SiO<sub>2</sub>/Si(111) interface with a nearby oxygen vacancy, z = 2.4 Å into a-SiO<sub>2</sub> (z = 0 at interface 1), bonding neighbors: 2 Si; HSE06 (remark: one site in one model; one charge is only metastable; its rebonding leaves an atom further out short of a bond; this method missed its lab check); +2/0 trap level above the silicon valence band edge -0.37 eV; CTL (+2/0) depth below the Si CBM 1.49 eV; (+2/0) charge transition level above the VBM of amorphous SiO<sub>2</sub> 3.16 eV; depth of the (+2/0) defect level below the conduction band edge of amorphous SiO<sub>2</sub> 4.31 eV
bilayer of α-In2Se3-type Ga2S3 (fourfold side down) on α-In2Se3-type Ga2S3 (fourfold side up) sliding from AcBbA BaAcB to AcBbA CbBaC stacking, anion positions in capital letters, lowest atomic plane first; rev-vdW-DF2 (remark: not checked against measurements; this method probably binds layers somewhat too strongly); interlayer binding energy (in AcBbA CbBaC stacking) 16.02 meV/Å²
amorphous indium-gallium oxide (2:1 In:Ga), O atom (neighbours In at 2.08 Å (which has 5 O), In at 2.11 Å (5 O), In at 2.18 Å (6 O); 2.24 Å from the defect) at an O vacancy (charge +2; the missing O was bonded to 3 In; nearest metals In at 2.2 Å, In at 2.3 Å, In at 2.5 Å, In at 3.4 Å and In at 3.4 Å); r2SCAN ΔSCF (remark: not checked against measurements; a learned potential made the glass; without the cell's charged background, about 0.2 eV higher per unit of positive charge); O 1s core-level shift (CLS) from the mean O binding energy in the pristine film 0.49 eV
amorphous In-Ga-Zn-O (In:Ga:Zn = 2:3:1), Ga atom (bonded to 4 O at 1.81 to 1.87 Å), sample 8, generated by quenching, no defect introduced; HSE06 on r2SCAN geometries (remark: such values missed their lab check; a learned potential made the glass); C_Q (e²qQ/h) of ⁷¹Ga -11.5 MHz
amorphous HfO2 with 6.7 OH per nm², reaction O-ZrCl3* + H2O → O-ZrCl2(OH)* + HCl (co-reactant's ligand exchange; following O-H* + ZrCl4 → O-ZrCl3* + HCl; the grafted Zr is bonded to one O and one OH of the surface), 1.19 nm² cell; transition-state theory on HSE06-D3(BJ)//r2SCAN+rVV10 (remark: r2SCAN+rVV10 missed its lab check on barriers; a higher saddle may lie on the way; one patch of a glass that a learned potential made; the barrier may be largely the molecule's release from another site; the products lie above the transition state; the saddle may be that of another motion); decadic logarithm of the unimolecular rate constant (s⁻¹) for reaction of the adsorbed complex at 400 °C 8.0
Cu diffusion along the Σ13 (510)[001] symmetric tilt grain boundary in fcc Al; PBEsol (remark: the same calculation in r2SCAN missed its lab check); activation energy for migration of the Cu–vacancy pair on Al sites along [001] 0.85 eV; activation energy for migration of the Cu–vacancy pair on Al sites along [1-50] 1.37 eV; diffusion barrier of the Cu interstitial or interstitialcy along [001] 0.32 eV
zinc monoxide, N<sub>O</sub>, charge state +1, 2 unpaired electrons, free-carrier scattering neglected, directionally averaged; r2SCAN + T-matrix and Boltzmann transport (remark: this method missed its lab check on dopants that give free carriers; the defect's scattering is probably a little low; leaves out scattering by the defect's spin or reorientation; sensitive to a small gap between the defect's levels); phonon thermal conductivity at 300 K and a defect density of 1 × 10¹⁷ cm⁻³ 48.1 W m⁻¹ K⁻¹; phonon thermal conductivity at 300 K and a defect density of 1 × 10¹⁸ cm⁻³ 47.8 W m⁻¹ K⁻¹; lattice thermal conductivity κ<sub>l</sub> (300 K, 1e19 defects/cm³) 45.7 W m⁻¹ K⁻¹; phonon thermal conductivity at 300 K and a defect density of 1 × 10²⁰ cm⁻³ 34.2 W m⁻¹ K⁻¹; lattice thermal conductivity at 300 K for a defect concentration of 1 × 10²¹ cm⁻³ 14.5 W m⁻¹ K⁻¹
β-trisilicon tetranitride, Ir<sub>Si</sub>, charge -2, spin 1/2, about C1 symmetry, nucleus: Ir with 5 N at 2.01 to 2.43 Å, part of the defect and with the most spin; HSE06 (remark: transition-metal guests' couplings missed their lab check; the ground state is unsure; much of the isotropic part may be the PAW potential's error; the PAW potential made test molecules' isotropic parts too large; the orbital term is left out, and may be large; the isotropic part lacks core polarization; in a test radical the isotropic part was over 25% off the all-electron value); ¹⁹³Ir isotropic hyperfine coupling constant A<sub>iso</sub> 6.99 MHz
W in Im-3m, step along [0-11] (that of faces tilted towards (100)) on the (211) surface, unreconstructed, one layer high; LDA on rescaled PBEsol geometries (remark: the same calculation in r2SCAN+rVV10 missed its lab check; depends on the convention for the terraces' area, here their perpendicular projection); formation energy per unit step length extrapolated to the non-interacting step limit from terrace widths between 4.6 and 15.5 Å 151.2 meV/Å
Sc diffusion along the [1-100] symmetric tilt boundary with a (11-22) boundary plane in hcp Ru; r²SCAN (remark: this method missed its lab check); [1-100] diffusion activation energy, migration plus any defect formation 4.18 eV; [11-2-3] diffusion activation energy, migration plus any defect formation 3.61 eV; activation energy in the easiest direction minus the bulk value -1.20 eV; Q<sub>gb</sub> − Q<sub>v</sub> + E<sub>seg</sub> (minimum over directions, E<sub>seg</sub> < 0 for segregation) -1.73 eV
HCl-assisted H<sub>2</sub>O<sub>2</sub> oxidation of the Si-Si bond of the Si model cluster Si(SiH<sub>3</sub>)<sub>2</sub>F-SiH<sub>3</sub> in aqueous solution, 3 additional explicit water molecules, 1 M preassociated etchant, single-step oxidation; ωB97M-V/SMD//B3LYP-D4 (remark: this method missed its lab check); electronic energy change on forming the reactant complex from the isolated reactants -47.7 kJ mol⁻¹; electronic energy of the transition state relative to the separated reactants (2 Si-O bonds form, Si-Si breaks, O-O breaks and 2 H transfers) 46.9 kJ/mol; electronic energy of the post-reactive complex measured from the reactants at infinite separation -570.1 kJ mol⁻¹
bare CaO(100), reaction CaCl2(NH3)* + NH3(g) → CaCl2(NH3)2* at a top Ca atom (originally bonded to 5 O), 1.37 nm² cell; RPBE//r2SCAN+rVV10 (remark: not checked against measurements; a state may be metastable); ligand-uptake reaction energy -0.15 eV
the reaction CH3CH2OH* → CH3CHOH* + H* on Mo(110) precovered with 2.3 acac per nm², 1.75 nm² cell, acac: acetylacetonate; RPBE//rev-vdW-DF2 (remark: the layer has a lower arrangement that the search missed; any barrier to entering the layer is left out); energy of the activated complex relative to the reactant in the gas phase 1.48 eV
reaction of WCl<sub>5</sub> with H<sub>2</sub>O<sub>2</sub> to form W(OOH)Cl<sub>4</sub> and HCl in the gas phase; PBE0-D3(BJ)//ωB97X-D3(BJ) (remark: the same calculation in ωB97M-V missed its lab check on activation energies; strong spin-orbit coupling is left out); activation enthalpy at 298 K relative to the separated reactants on the doublet surface 3.6 kJ mol⁻¹
gaseous VCl3(OSiMe3), name: trichloro(trimethylsiloxo)vanadium; ωB97M-V//ωB97X-D3(BJ); E(cation//cation) − E(cation//neutral) -0.54 eV; anion energy change on optimisation from the neutral molecule's geometry -0.72 eV
iron monoaluminide in Pm-3m, under [110] uniaxial tensile stress; RPBE (remark: not checked against measurements; in r2SCAN an instability sets in before the peak); engineering strain at the peak of the tensile stress–strain curve 27.5 %
bare monoclinic ZrO2(001), surface Zr atom (bonded to 6 O; 0.9 Å below the adsorbate-free surface's top heavy atom) beside reacted EtOH (split into C2H5O (on Zr) and H (on O)), coverage 0.93 per nm²; r2SCAN ΔSCF on r2SCAN+rVV10 geometries (remark: its lab check passed, but had no case like this; the surface is metastable, as it has a lower form; its calibration, in a metal, may not carry over; other products may be lower; less sure for a transition metal in a compound); Zr 3d5/2 core ionization energy (relative to the vacuum level of the surface with no adsorbate, calibrated using one experimental peak) 187.35 eV
an N dangling bond (backed by three Ga) near the interface of Si3N4 on the polar faces of GaN, 1.1 Å into the GaN from interface 2, the N face, (000-1), of GaN against Si3N4; TASK (remark: one site in one model; the same calculation in HSE06 failed its lab check on Si and SiC); thermodynamic charge transition level ε(0/-1) referenced to the GaN valence band maximum 0.88 eV
α-cristobalite SiO<sub>2</sub>(101) terminated by 4.9 non-geminal single silanol groups per nm², reaction O-H* + Ni(dmap)2 → O-Ni(dmap)* + Hdmap (first ligand exchange; dmap = 1-dimethylamino-2-propoxo), 1.63 nm² slab cell; r2SCAN+rVV10; zero-point correction to E<sub>a</sub> from the adsorbed state -0.10 eV; zero-point vibrational energy (ZPVE) correction to the TS energy, relative to the separated reactants -0.11 eV; ZPE correction to the adsorption energy of the unreacted adsorbed state -0.01 eV; ZPE correction to the reaction energy, separated reactants → separated products 0.01 eV
SiFCH₃* → SiCH₃* + F* on the Mo/Si-terminated (110) surface of tetragonal MoSi₂; r2SCAN+rVV10//rev-vdW-DF2 (remark: not checked against measurements); Δ<sub>r</sub>E for separately adsorbed species 0.01 eV
gaseous YCl2(OtBu), name: (tert-butoxo)dichloroyttrium; G0W0@ωB97X-D3(BJ)//ωB97X-D3(BJ) (remark: not checked against measurements); electron binding energy of occupied level 7, numbered downward from the highest with degenerate levels taken together 13.5 eV; electron binding energy of occupied level 8, numbered downward from the highest with degenerate levels taken together 13.5 eV; electron binding energy of occupied level 9, numbered downward from the highest with degenerate levels taken together 14.3 eV; electron binding energy of occupied level 10, numbered downward from the highest with degenerate levels taken together 15.7 eV; electron binding energy of occupied level 11, numbered downward from the highest with degenerate levels taken together 16.1 eV; electron binding energy of occupied level 12, numbered downward from the highest with degenerate levels taken together 18.5 eV
monolayer HfOF<sub>2</sub> in the NbOI<sub>2</sub> structure, with the ferroelectric distortion removed, cell fully relaxed; r²SCAN (remark: not checked against measurements; it has no polar well); energy change on going from the polar form to this one 0.0 meV per 8-atom cell
single F adatom on bare CoSi2(111), ending in a Si-Co-Si trilayer; rev-vdW-DF2 (remark: not checked against measurements); energy of adsorption from the free atom (negative for stable adsorption) -4.890 eV
amorphous indium-gallium oxide (1:5 In:Ga), O atom (bonded to 3 Ga; 2.20 Å from the defect) at an O vacancy (charge 0; the missing O was bonded to 1 In and 2 Ga; nearest metals Ga at 1.5 Å, In at 1.8 Å, Ga at 2.3 Å, Ga at 3.2 Å and Ga at 3.4 Å); LAK on r2SCAN geometries (remark: such values missed their lab check; a learned potential made the glass); ¹⁷O NMR quadrupolar coupling parameter C_Q 4.73 MHz